crystal & space group & case & functional & remark & result & observed \\
\hline
β-Si3N4 & P63/m & vacancy of N next to a vacancy of Si, on the N site with 3 Si neighbours at a mean 1.73 Å, net spin 1 μB at charge -2 and 0 μB at charge -3 & DD-r2SCAN & one charge is never the lowest (negative U) & (2−/3−) charge transition level above the VBM 3.03 eV; (2−/3−) charge transition level below the CBM 3.92 eV & - \\
Al$_{5}$Y$_{3}$O$_{12}$ garnet & - & substitutional Na on the Y site & r2SCAN with HSE06 band edges + a polaron self-interaction correction & the host's gap may be too narrow & (−/2−) charge transition level above the VBM 2.09 eV; (−/2−) charge transition level below the CBM 4.16 eV & - \\
diamond cubic Si & Fd-3m & Br on Si's site & HSE06 & a charge may not be stable & (2+/+) charge transition level above the VBM 0.25 eV; (2+/+) charge transition level below the CBM 0.89 eV & - \\
CuAu-ordered AlGaAs$_{2}$ & - & substitutional Ru on the Al site, an ordered alloy & DD-RSH-CAM & less sure for a partly filled d or f shell & (+/0) charge transition level above the VBM 0.81 eV; (+/0) charge transition level below the CBM 1.22 eV; (0/−) charge transition level above the VBM 1.26 eV; (0/−) charge transition level below the CBM 0.77 eV; (−/2−) charge transition level above the VBM 1.66 eV; (−/2−) charge transition level below the CBM 0.38 eV & - \\
beta-Ga2O3 & C2/m & Os on Ga's site, in its lowest form at each charge & r2SCAN & not checked against measurements & (+/0) charge transition level above the VBM 2.65 eV; pressure coefficient of the (+1/0) transition level relative to the valence band maximum 8 meV/GPa; pressure coefficient of the energy separation from the (+1/0) level up to the CBM 37 meV/GPa & - \\
interstitial W inside the layer in free-standing monolayer 2H-WSe2 & - & - & HSE06 & such values missed their lab check & (2+/+) charge transition level above the VBM -0.32 eV; (2+/+) charge transition level below the CBM 2.40 eV; charge-state transition energy E(+2/+1) on the absolute vacuum scale -5.79 eV & - \\
o-HfO$_{2}$ & Pca2$_{1}$ & substitutional P on the O site, on the 4a site with 3 Hf + 1 O neighbours at a mean 2.21 Å & DD-RSH-CAM & an unsure finite-size correction; this method missed its lab check & (7+/3+) charge transition level above the VBM 3.36 eV; (7+/3+) charge transition level below the CBM 3.74 eV & - \\
I on N's site in free-standing monolayer h-BN & - & - & dielectric-dependent range-separated hybrid r2SCAN & such values missed their lab check & (2+/+) charge transition level above the VBM 0.57 eV; charge-state transition energy E(+2/+1) on the absolute vacuum scale -7.27 eV; (+/0) charge transition level above the VBM 1.52 eV; charge-state transition energy E(+1/0) on the absolute vacuum scale -6.33 eV; (0/−) charge transition level above the VBM 6.50 eV; charge-state transition energy E(0/-1) on the absolute vacuum scale -1.35 eV & - \\
α-AlF$_{3}$ & - & Co at an interstitial site & r2SCAN with HSE06 band edges & a lower state may be missing; less sure for a partly filled d or f shell; the host's gap may be too narrow & (+/−) charge transition level above the VBM 8.84 eV; (+/−) charge transition level below the CBM 1.68 eV; (−/2−) charge transition level above the VBM 10.21 eV; (−/2−) charge transition level below the CBM 0.31 eV & - \\
ScAl$_{7}$N$_{8}$ (scandium aluminum nitride) & Cm & substitutional H on the N site, an ordered alloy, on the 4b site with 3 Al + 1 Sc neighbours at a mean 1.91 Å & DD-RSH-CAM & - & (0/−) charge transition level above the VBM 4.70 eV; (0/−) charge transition level below the CBM 1.31 eV; (−/2−) charge transition level above the VBM 5.34 eV; (−/2−) charge transition level below the CBM 0.68 eV & - \\
zinc-blende InP & F-43m & H on P's site & HSE06 & - & (2+/0) charge transition level above the VBM 0.70 eV; (2+/0) charge transition level below the CBM 0.71 eV & - \\
rhombohedral YOF & R-3m & As on F's site & DD-RSH-CAM & the host's gap may be too wide & (−/2−) charge transition level above the VBM 5.53 eV; (−/2−) charge transition level below the CBM 3.00 eV & - \\
hexagonal GaN & - & substitutional Cr on the Ga site, net spin 2 μB at charge +1 and 3 μB at charge 0 & r2SCAN & this method missed its lab check & (+/0) charge transition level above the VBM 1.81 eV; (+/0) charge transition level below the CBM 0.55 eV & - \\
Ti-substitutional S in freestanding ML TiS$_{3}$ & - & - & HSE06 & such values missed their lab check & (+/0) charge transition level above the VBM -0.05 eV; (+/0) charge transition level below the CBM 1.14 eV; charge-state transition energy E(+1/0) on the absolute vacuum scale -5.82 eV & - \\
interstitial O in amorphous In-Ga-Zn-O with an In:Ga:Zn atomic ratio of 2:3:1 & - & at a site where it rests at charge 0 as a peroxide ion, with O bonded to Ga at 1.91 Å, In at 2.13 Å, and O bonded to Zn at 2.05 Å, In at 2.25 Å, In at 2.62 Å & r2SCAN & a learned potential made the glass; not checked against measurements, and a related check on crystals missed; one site in one model & (0/2−) charge transition level above the VBM 0.42 eV & - \\
zinc-blende GaP & F-43m & O on P's site & HSE06 & this method missed its lab check & (+/0) charge transition level above the VBM 1.40 eV; (+/0) charge transition level below the CBM 0.86 eV; (0/−) charge transition level above the VBM 1.67 eV; (0/−) charge transition level below the CBM 0.59 eV & GaP (F-43m): defect level above the valence band 1.452 eV (for O, deep donor, O0/O+ transition, P site), defect level below the conduction band 899 meV (for O, donor, photoneutralization threshold) \\